{"compound": "gas-phase dissociation CoEt(CO)4⁺ → Co(CO)4⁺ + C2H5", "method": "ωB97M-V//ωB97X-D3(BJ)", "remark": "not checked against measurements; far from the other functionals; the double hybrid and the other functionals disagree; a ground state's spin is unsure", "dissociation energy at 0 K [eV]": 1.25}
{"compound": "the gas-phase dissociation CoCp(CO)(CNMe)⁻ → CoCp(CNMe)⁻ + CO", "system": "CNMe: methyl isocyanide", "method": "ωB97M-V//ωB97X-D3(BJ)", "remark": "not checked against measurements; the double hybrid and the other functionals disagree; spin-contaminated", "dissociation energy at 0 K [eV]": 0.80}
{"compound": "splitting of Cr(CO)5(NH3)⁺ in vacuum into neutral Cr(CO)4(NH3) and the CO cation", "method": "ωB97M-V//ωB97X-D3(BJ)", "remark": "not checked against measurements; far from the other functionals; the double hybrid and the other functionals disagree", "dissociation energy at 0 K [eV]": 8.81}
{"compound": "gas-phase dissociation MoCl5(thf)⁺ → MoCl5⁺ + THF", "system": "thf: tetrahydrofuran", "method": "ωB97M-V//ωB97X-D3(BJ)", "remark": "not checked against measurements; far from the other functionals", "dissociation energy at 0 K [eV]": 1.56}
{"compound": "the gas-phase dissociation MgCp(OtBu)⁺ → Mg(OtBu)⁺ (rearranged) + Cp", "method": "ωB97M-V//ωB97X-D3(BJ)", "remark": "not checked against measurements", "dissociation energy at 0 K [eV]": 2.19}
{"compound": "gas-phase dissociation YPhCl2⁺ (rearranged) → YCl2 + Ph⁺", "method": "ωB97M-V//ωB97X-D3(BJ)", "remark": "not checked against measurements", "dissociation energy at 0 K [eV]": 3.82}
{"compound": "gas-phase dissociation Zr(OMe)4(NCMe)⁺ → Zr(OMe)4 + MeCN⁺", "system": "NCMe: acetonitrile", "method": "ωB97M-V//ωB97X-D3(BJ)", "remark": "not checked against measurements", "dissociation energy at 0 K [eV]": 4.30}
{"compound": "gas-phase dissociation WCl5(py)⁺ → WCl5 + pyridine⁺", "system": "py: pyridine", "method": "ωB97M-V//ωB97X-D3(BJ)", "remark": "not checked against measurements; far from the other functionals", "dissociation energy at 0 K [eV]": 2.36}
{"compound": "gas-phase dissociation NiCl2(tmeda)⁺ → NiCl(tmeda) + Cl⁺", "system": "tmeda: tetramethylethylenediamine", "method": "ωB97M-V//ωB97X-D3(BJ)", "remark": "not checked against measurements; the double hybrid and the other functionals disagree; a ground state's spin is unsure", "dissociation energy at 0 K [eV]": 8.24}
{"compound": "gas-phase dissociation CH2NMe2⁺ → NMe2⁺ (rearranged) + CH2", "system": "parent molecule: dimethylaminomethyl radical", "method": "ωB97M-V//ωB97X-D3(BJ)", "remark": "not checked against measurements", "dissociation energy at 0 K [eV]": 4.37}
{"compound": "the gas-phase dissociation In(NH2)(NHtBu)2⁺ → In(NHtBu)2⁺ + NH2", "method": "ωB97M-V//ωB97X-D3(BJ)", "remark": "not checked against measurements", "dissociation energy at 0 K [eV]": 1.70}
{"compound": "the gas-phase dissociation Zr(NMe2)3(O2CH)⁻ → Zr(NMe2)3⁻ + O2CH", "method": "ωB97M-V//ωB97X-D3(BJ)", "remark": "not checked against measurements; the ion is at best metastable", "dissociation energy at 0 K [eV]": 5.54}
{"compound": "gas-phase dissociation Co(CO)(NO)(PMe3)⁻ → Co(NO)(PMe3)⁻ + CO", "method": "ωB97M-V//ωB97X-D3(BJ)", "remark": "not checked against measurements; far from the other functionals; spin-contaminated; a structure keeps a stray imaginary mode", "dissociation energy at 0 K [eV]": 1.77}
{"compound": "the gas-phase dissociation Co(C2Me2)(CO)2(NO)⁺ → Co(C2Me2)(CO)2⁺ + NO", "system": "C2Me2: 2-butyne", "method": "ωB97M-V//ωB97X-D3(BJ)", "remark": "not checked against measurements; far from the other functionals; spin-contaminated", "dissociation energy at 0 K [eV]": 0.77}
{"compound": "gas-phase dissociation MgCp(OtBu)⁻ → Mg(OtBu)⁻ + Cp", "method": "ωB97M-V//ωB97X-D3(BJ)", "remark": "not checked against measurements; the ion is at best metastable", "dissociation energy at 0 K [eV]": 2.23}
{"compound": "the gas-phase dissociation WCl5(NiPr2)⁻ → WCl5⁻ + NiPr2", "method": "ωB97M-V//ωB97X-D3(BJ)", "remark": "not checked against measurements; far from the other functionals", "dissociation energy at 0 K [eV]": 2.04}
{"compound": "the gas-phase dissociation Hf(OMe)4(thf)⁺ → Hf(OMe)3(thf) + OCH3⁺ (rearranged)", "system": "thf: tetrahydrofuran", "method": "ωB97M-V//ωB97X-D3(BJ)", "remark": "not checked against measurements", "dissociation energy at 0 K [eV]": 4.29}
{"compound": "the gas-phase dissociation MnCp(CO)(PH3)⁺ → MnCp(CO) + PH3⁺", "method": "ωB97M-V//ωB97X-D3(BJ)", "remark": "not checked against measurements; a ground state's spin is unsure", "dissociation energy at 0 K [eV]": 4.64}